Simulation summary

Ti2LaBaO6 (Fm-3m), +3.38% shear strain between [001] and [110] by LDA → density of states within about 0.2 eV of the Fermi level 0.244 states/eV per atom, energy relative to the unstrained cell 4.372 meV/atom, shear stress 3.498 GPa